First-principles data

1. CsGaHP$_3$O$_{10}$ in P2/c: DFT-r2SCAN density 3.27 g/cm³, energy above competing phases -7 meV/atom, cohesive energy 5.05 eV/atom [lab value: CsGaHP3O10 (orthorhombic): density 3.302 g/cm³ (calculated from X-ray cell)]
2. Na$_4$LiF$_5$ in C2/m: DFT-PBE density 2.66 g/cm³, energy above competing phases 30 meV/atom, cohesive energy 3.90 eV/atom